Task: estimate the ωB97X-D3(BJ) result for gaseous WO2(NEt2)2⁺ (doublet, cation of: bis(diethylamido)dioxotungsten).
Answer: highest Hirshfeld spin population on one O atom 0.03, lowest Hirshfeld spin population on one diethylamido ligand 0.13 and highest Hirshfeld spin population on one diethylamido ligand 0.89